Formula	System	Functional	Result
gaseous As(OMe)⁺	doublet, cation of: methoxoarsenic	ωB97X-D3(BJ)	R_As–O 1.662 Å
gaseous AsO2Cl	name: chlorodioxoarsenic	ωB97X-D3(BJ)	center–ligand internuclear distance R(As–O) 1.596 Å; R_As–Cl 2.106 Å; narrowest Cl–As–O angle 112 deg; maximum bond angle θ(Cl-As-O) 113 deg; θ_O-As-O 135 deg